Calculated properties

Q: What does HSE06@PBE give for ordered W0.5Mo0.5Te2 (Cm, No. 8) (pressure: 2 GPa)?
A: The theoretical energy band gap is 0.91 eV.

Task: estimate the mBJ result for Hf2TiVO8 (Cm, No. 8).
Answer: theoretical energy band gap 2.52 eV

Q: What does PBE give for KF (Fm-3m, No. 225)?
A: The theoretical energy band gap is 6.00 eV.
As measured, KF (Fm-3m) has a band gap of 11.0 eV.

Q: What does r²SCAN give for Pt2Pd4GeSi2 (Amm2, No. 38) (uniaxial strain ε = -0.8% along [001])?
A: The theoretical energy band gap is 0.00 eV.

Task: estimate the PBE result for Ta3AlC2 MAX phase (uniaxial strain ε = +2% along [0001]).
Answer: theoretical energy band gap 0.00 eV

Q: What does PBE give for MgZnAl4O8 (F-43m, No. 216) (+2.4% (001) biaxial strain)?
A: The theoretical energy band gap is 4.23 eV.

Q: What does HSE03 give for cubic Ag2O (Pn-3m, No. 224) (+1.5% strain along [110], no Poisson relaxation)?
A: The theoretical energy band gap is 0.95 eV.
Measurements on unstrained Ag2O (Pn-3m) find a band gap of 1.2 eV (300 K).

Task: estimate the PBE+D3(BJ) result for In3GaSe2S2 (P3m1, No. 156) (-1.5% (0001) biaxial strain).
Answer: theoretical energy band gap 0.71 eV